First-principles data

We ran RPBE on rescaled PBEsol geometries on a kink in the A-type step on the (111) surface of Pt (platinum) in Fm-3m (unreconstructed, from the vicinal (9 7 13) surface with kinks 6.9 Å apart and terraces 9.3 Å wide) (remark: the same calculation in r2SCAN+rVV10 missed its lab check) and found that its kink energy is 153 meV, its mean thermal kink spacing x_0 (independent-kink estimate, 25 °C) is 53 nm, its mean thermal kink spacing x_0 (independent-kink estimate, 200 °C) is 6.1 nm and its mean thermal kink spacing x_0 (independent-kink estimate, 400 °C) is 2.2 nm.